Computed values

Compound	Space group	Case	Method	Remark	Result
gaseous SnMe3(SMe)	-	name: (methanethiolato)trimethyltin	r2SCAN-D4//ωB97X-D3(BJ)	not checked against measurements	IP_vert 8.09 eV; adiabatic ionisation energy 7.88 eV
bond scission of adsorbed CH3C(CH2)O that gives CH2C(CH2)O* and H* on ruthenium (10-15)	-	-	r2SCAN+rVV10//rev-vdW-DF2	the same calculation in rev-vdW-DF2 missed its lab check	reaction barrier measured from the adsorbed reactant 0.39 eV
native oxide of molybdenum, modeled as amorphous MoO3 with 4.1 OH per nm²	-	MoCl5 adsorbed on a full inhibitor layer of butanethiol (bound by BuSH + OH* → C4H9S* + H2O; 4.1 per nm²), 1.46 nm² periodic slab model	HSE06-D3(BJ)//r2SCAN+rVV10	not checked against measurements; one patch of a glass that a learned potential made	energy change on adsorption of the intact molecule (negative if bound) -0.90 eV
4H-SiC	-	titanium–oxygen defect pair (Ti_Si–O_C), 4H polytype, charge 0, Cs symmetry, atom: the defect's O, with 2 Si and 1 Ti as neighbours	r2SCAN	the ground state's spin is unsure	on-site IFC along the stiffest principal axis (rest of the lattice fixed) 32.2 eV/Å²; self-force constant along the middle principal axis with the rest of the lattice frozen 18.0 eV/Å²; self-force constant along the softest principal axis with the rest of the lattice frozen 5.98 eV/Å²
fourth transition state in the aqueous cleavage of the Si-N bond of Si(NHSiH3)2(NH2)-NH2 (a cluster model of silicon nitride) by water (helped by H2PO4⁻)	-	3 further explicit waters, etchant at 1 mol/L, associative path; at this point: H transfer	ωB97M-V/SMD//B3LYP-D4	-	Si-N WBO (bond to leaving group) 0.43; IAO atomic charge at the Si centre 1.70 e; partial charge on the leaving nitrogen from intrinsic atomic orbital analysis -0.75 e
InMe3 adsorbed on α-cristobalite SiO2(101) with 4.9 single silanols per nm²	-	molecularly adsorbed at 0.61 per nm²	r2SCAN+rVV10	this method missed its lab check	E_slab+ads − E_slab − E_ads,free -0.87 eV
amorphous HfO2 with 6.7 OH per nm²	-	reaction O-H* + Hf(NMe2)4 → O-Hf(NMe2)3* + HNMe2 (Hf(NMe2)4 = tetrakis(dimethylamido)hafnium) at a full inhibitor layer of (diethylamino)trimethylsilane (bound by SiMe3(NEt2) + H* → SiC3H9* + C4H11N; 2.5 per nm²), 1.19 nm² cell	r2SCAN+rVV10	one patch of a glass that a learned potential made	Bader charge of the reacting O atom at the transition state -1.32 e; Bader charge of the reacting H atom at the transition state 0.58 e; Bader charge of the reacting Hf atom at the transition state 2.47 e; Bader charge of the reacting N atom at the transition state -1.23 e
planar-constrained hexagonal h-AlN with 8.33% of the cations replaced by Mg and 8.33% by Hf	-	unstressed, disorder represented by a single Al40Mg4Hf4N48 quasirandom cell	r2SCAN+rVV10	not checked against measurements	lattice parameter a 3.347 Å; c-axis lattice parameter 4.222 Å
aqueous Si–F bond cleavage in Si(OH)2F-F by H2O with the assistance of HF	-	associative pathway, 3 additional explicit waters, etchant concentration 1 mol/L	DLPNO-CCSD(T)/CBS//B3LYP-D4 plus ωB97M-V/SMD solvation	this method missed its lab check	Gibbs energy of activation at 25 °C taken as the largest increase from the reactants or any preceding minimum 70.7 kJ/mol; base-10 logarithm of the per-bond Eyring rate in s⁻¹ at 25 °C and an etchant concentration of 1 mol L⁻¹ 0.4
acetic acid adsorbed on bare anatase TiO2(101)	-	molecularly adsorbed at 0.86 per nm²	HSE06-D3//r2SCAN+rVV10	-	E_slab+ads − E_slab − E_ads,free -1.33 eV
MgCp2 adsorbed on bare Co(0001)	-	coverage 1.19 per nm², intact	rev-vdW-DF2	partly dissociated, with a bond stretched by over 18%; at best metastable, as a reacted form is lower in r2SCAN+rVV10	shortest interfacial Mg-Co bond, adsorbate Mg to substrate Co 2.55 Å
WC	P-6m2, #187	suspended (0001)-oriented film, 0.99 nm in thickness,, 7 atomic layers thick, W-terminated top and bottom, current in the [1-100] direction at 300 K	RPBE on rescaled r2SCAN geometries	not checked against measurements	ballistic conductance per unit width 6.26 G₀/nm; G_ballistic/A 0.485 ×10¹⁵ S/m²; specific ballistic conductance (G/A) divided by its bulk value 1.76; σ/σ_bulk (same constant τ) 1.75